When FePtCu$_2$ in I$\bar{4}$m2 is calculated with r2SCAN, the mean density of states in a window of roughly ±0.4 eV centred on E$_F$ is 0.559 states/eV per atom, the spin polarization near E$_F$ is -55.84 % and the maximum atom-resolved spin moment is 3.343 Bohr magnetons.
We ran r2SCAN on a neutral Mn-on-Cu antisite (Mn$_{Cu}$) in MnCuZn$_6$ in P4/mmm (32-atom simulation cell, with respect to the elemental phases) and found that its formation energy E$_f$ is 0.00 eV.
When the Ca$_4$PdAg(101) surface in P4/mcc (9.5 Å slab) is calculated with r2SCAN, the ⟨d$_{NN}$⟩ is 2.950 Å, the height difference between the highest and lowest nuclei in the film is 8.170 Å and the min. internuclear distance is 2.814 Å.
When the RuCo$_3$(11$\bar{2}$0) surface in P$\bar{6}$m2 (3.8 Å slab) is calculated with PBEsol, the net spin moment is 1.33 μ_B/atom.
We ran r2SCAN-L on Ba2BiI in R-3m and found that its calculated smallest valence-to-conduction band gap at the same k-point is 1.175 eV.
When a neutral C vacancy defect (Va$_{C}$) (next to 6 V) in Zr$_3$V$_2$C$_5$ in R$\bar{3}$m (40-atom simulation cell, with respect to the elemental phases) is calculated with HSE06 (remark: doubtful: it includes the strain energy of another functional's geometry), the formation energy E$_f$ is -0.75 eV.
When a neutral Si vacancy (site 1 of 5) in Ru8GeSi7 in P4/mmm (32-atom cell, from the pure elements) is calculated with MACE-MPA-0 (machine-learned potential), the formation energy E$_f$ is 1.55 eV.
We ran PET-OMAD-S (machine-learned potential) on LiMgAs in F-43m and found that its aggregate compressional wave velocity V$_P$ is 5.648 km/s, its polycrystalline transverse sound velocity is 3.347 km/s and its Debye temperature Θ$_D$ from the average sound velocity is 410.7 K.
We ran PBEsol on Mg replacing In (Mg$_{In}$) (site 4 of 6) in In$_6$GaPAs$_6$ in Imm2 (1 out of 12) (remark: doubtful) and found that its total magnetic moment per cell is 0.266 Bohr magnetons and its maximum atom-resolved spin moment is 0.031 Bohr magnetons.
When ordered In$_{0.25}$Al$_{0.75}$As$_{0.125}$P$_{0.125}$Sb$_{0.75}$ in Cm is calculated with r2SCAN, the orientationally averaged effective hole mass (harmonic average) is 0.166 m_0 and the ΔH$_{mix}$ relative to InAl$_3$AsSb$_3$ (Pm) and InAl$_3$PSb$_3$ (Pm) is 0.131 meV per atom.
We ran SG4 on BaTl$_2$Mo$_2$O$_8$ in R$\bar{3}$m and found that its V/N is 17.7 A^3/atom.
When Zr substituting for Ca in scheelite-type CaMoO4 in I41/a (1 in 4) is calculated with r2SCAN, the lattice constant a is 5.141 Å, the unit-cell parameter c is 11.13 Å, the mean distance between the dopant and its 8 nearest neighbours is 2.233 Å and the relative change in mean atomic volume is -5.382 %.